We ran PBEsol on Mn3RhAs (space group P-4m2) and found that its mass per unit volume is 6.761 g/cm3, its mean nearest-neighbour distance is 2.382 angstrom, its lattice constant a is 3.875 angstrom and its average distance from the Rh site to its 8 nearest neighbors is 2.589 angstrom.
When LaPdIn2 (space group Cmcm) is calculated with r2SCAN, the density of states N(E) averaged over approximately E_F ± 0.4 eV is 0.557 states/eV per atom and the frequency of the highest optical mode at Γ in the computed cell is 152.1 cm^-1.
When CdB2ZrS3O3 (space group P1) is calculated with SCAN+rVV10, the mean atomic volume is 16.6 Å3/atom.
When YPd3Al2 (space group P6/mmm) is calculated with PBEsol (remark: without LO-TO splitting), the maximum zone-center phonon frequency (no LO-TO splitting) is 366 cm^-1.